Simulation summary

Calculations on a C atom (bonded to H and 2 N) of intact adsorbed imidazole on dehydrated a-SiO₂ (strained, exposed Si sites, 1.4 free OH nm⁻²) (adsorbate coverage of 0.69 per nm²) with r2SCAN+rVV10 (remark: one small patch, and a learned potential made the glass; the surface is metastable, as it has a lower form) yield a C-H bond distance of 1.08 Å, a shortest C–N bond length of 1.33 Å, a longest C–N bond length of 1.34 Å and a height above the topmost non-hydrogen atom of the adsorbate-free surface of 0.8 Å.